First-principles data

Within r2SCAN meta-GGA, ZnZr3 (space group P4/mmm) is found to have a net spin moment of 0.00 μB/atom. calcium squarate (CaC4O4) (space group C2/m) (gap: HSE06, wavelength: 589, thickness: 500) was studied in r²SCAN with independent particles and HSE06's gap, where its ion-clamped dielectric constant within the independent-particle approximation (IPA) equals 3.27. Within r2SCAN meta-GGA, half-Heusler PtScSb is found to have a density of 9.38 g cm⁻³, a ΔE vs. competing phases of -265 meV per atom and an E_coh of 5.39 eV atom⁻¹. perovskite lanthanum tantalum oxynitride (space group Imma) was studied in HSE06 hybrid DFT, where its atomic volume equals 13.1 Å³ per atom. Within r²SCAN+rVV10, LiSi5S (space group P-3m1) is found to have a net spin moment of 0.00 μB/atom. CsNaPbF6 (space group F-43m) was studied in DD-r²SCANH with spin-orbit coupling, where its energy by which the lowest direct gap exceeds the band gap with the DD-r2SCANH functional equals 0.00 eV. ordered Hg0.5Cd0.5P2 (space group Pc) was studied in DD-RSH-CAM with spin-orbit coupling, where its calculated energy gap equals 1.99 eV. Within r²SCAN+rVV10, CsGeClF2 (space group P2_1/m) is found to have a heat of formation of -2.31 eV atom⁻¹.